Simulation summary

MnS2 (space group P-3m1) by r2SCAN+rVV10, by a search for non-collinear orders => net magnetic moment (non-collinear calculation) 0.00 μB per formula unit
Ti3Ir8Ga (space group P4/mmm, no. 123) by r2SCAN => magnetic moment 0.00 μB per atom
NiTe (space group P4/nmm, no. 129) by r2SCAN => magnetization μ_0M (r2SCAN) 0.00 T
NaLaTaMoO6 (space group P2_1, no. 4) by r2SCAN => magnetic moment 0.00 μB per atom
Rb8Cu3Pd9S16 (space group Cm, no. 8) by r2SCAN+rVV10 => cell volume per atom 23.8 Å³ per atom
Be2AlPN4 (space group I-4, no. 82) by r2SCAN => formation energy per atom -1.27 eV per atom
ZnPdGa2Te5 (space group P2_1/m, no. 11) by r2SCAN+rVV10 => magnetic moment 0.00 μB per atom
Tl2MoO6 (space group P-1, no. 2) by r2SCAN => formation energy per atom -1.33 eV per atom
FeRuPd2 (space group I4/mmm, no. 139) by r2SCAN => formation energy per atom 0.09 eV per atom
Cu2BeGeSe4 (space group I-4), (112) surface by r2SCAN+rVV10 (remark: may be polar) => γ_surf 0.67 J/m2
RbTi2As2 (space group I4/mmm) by r2SCAN => calculated E_gap 0.00 eV
AcScHfO5 (space group Fdd2, no. 43) by r2SCAN => formation energy per atom -3.77 eV per atom